{"compound": "urusovite CuAlO(AsO4)", "system": "(100) surface plane", "method": "r2SCAN meta-GGA", "r2SCAN molecular adsorption energy of H2 [eV]": -0.08}
{"compound": "CaPtCu", "space_group": "Pnma, #62", "method": "r2SCAN+rVV10", "K0 [GPa]": 97}
{"compound": "Na6U2Mo4O21", "space_group": "P-1, #2", "method": "HSE06 hybrid DFT", "calculated Eg (direct) [eV]": 4.09}
{"compound": "LiScO2", "space_group": "I41/amd, #141", "method": "r2SCAN meta-GGA", "mass density [g/cc]": 3.42, "formation energy with respect to competing phases [meV atom⁻¹]": -67}